First-principles data

compound, symmetry, case, functional, result, measured
RbVCl3, P63/mmc, biaxially strained by +2.25% in the (0001) plane, DFT-PBE, maximum local spin moment 2.607 Bohr magnetons; elastic strain energy 2.135 meV per atom; mean biaxial stress (tension positive) 0.650 GPa, "unstrained RbVCl3 (P63/mmc): ordered moment 2.3 μB (for V, extrapolated to 0 K)"
Y6CoBr10, P-1, -, DFT-PBEsol, maximum local spin moment 0.130 Bohr magnetons, -